When SrLaGe4 (P6/mmm) (1 + 1 superlattice) is calculated with LDA, the density is 6.112 g/cm³, the mean distance to the nearest neighbour is 2.781 Å, the lattice constant a is 4.370 Å, the lattice constant c is 8.494 Å, the mean distance from La to its 12 nearest neighbours is 3.267 Å and the mean distance from Sr to its 12 nearest neighbours is 3.329 Å.
When CrSiMo$_2$N$_4$ (P-3m1) (superlattice with a 2 + 2 repeat) is calculated with PBEsol, the density is 7.674 g/cm³, the mean distance to the nearest neighbour is 2.036 Å, the lattice constant a is 2.731 Å, the lattice constant c is 21.98 Å, the mean distance from Cr to its 6 nearest neighbours is 2.015 Å and the mean distance from Si to its 6 nearest neighbours is 1.981 Å.